DFT results

MS-B86bl predicts that titanium incorporated on the vanadium sublattice in vanadium(IV) telluride (VTe2) (No. 164) (on 1 of 9 sublattice sites) (remark: doubtful: it includes the strain energy of another functional's geometry) has a substitutional energy of -1.23 eV.